Calculated properties

Q: What does r²SCAN give for Ga on Si's site near the interface of Si3N4 on the polar faces of Al0.25Ga0.75N (2.8 Å into the amorphous Si3N4 from interface 2, the N face, (000-1), of Al0.25Ga0.75N against Si3N4, at a site bonded to 4 N) (remark: one site in one model; involves a charge at which the stack's own anions bond to each other; not converged with the cell's size; the same calculation in HSE06 missed its lab check)?
A: The transition level above valence band of Al0.25Ga0.75N (+1/-1) is 1.21 eV.

Q: What does HSE06 give for an Ge atom on the Ga site of a Ga dangling bond backed by three N, near the interface of SiO<sub>2</sub> on the polar faces of Al<sub>0.25</sub>Ga<sub>0.75</sub>N (in the Al<sub>0.25</sub>Ga<sub>0.75</sub>N layer, 0.6 Å from its metal-polar (0001) boundary with SiO<sub>2</sub> (interface 1)) (remark: one site in one model; one charge is only metastable; the defect moves or rebonds away from this site; the carrier is trapped on other atoms nearby; this method missed its lab check)?
A: The transition level above valence band of Al0.25Ga0.75N (-1/-2) is 4.32 eV.

Q: What does r²SCAN give for N replacing O near the interface between an Al<sub>2</sub>O<sub>3</sub> overlayer and Al<sub>0.25</sub>Ga<sub>0.75</sub>N(0001) (1.0 Å inside the amorphous Al<sub>2</sub>O<sub>3</sub> from interface 1, where it meets the Ga face (0001) of Al<sub>0.25</sub>Ga<sub>0.75</sub>N, site with bonds to 2 Al and 1 Ga) (remark: one site in one model; the glass itself may hold the carrier; a nearby site is lower; a lower state of another sort isn't counted; includes a wider rearrangement of the stack; not converged with the cell's size; the same calculation in HSE06 missed its lab check)?
A: The transition level above valence band of Al0.25Ga0.75N (+3/+2) is 0.11 eV.